First-principles data

crystal; case; functional; remark; E(separated products) − E(separated reactants) [eV]
clean Ru(0001); "reaction [C4H9S]* + HfI4 → I* + [C4H9S]HfI3 at a full inhibitor layer of butanethiol (bound by BuSH → C4H9S* + ½ H2; 5.7 per nm²), 1.57 nm² supercell"; optB88-vdW//r2SCAN+rVV10; "not checked against measurements; the separated products may be too high"; 0.35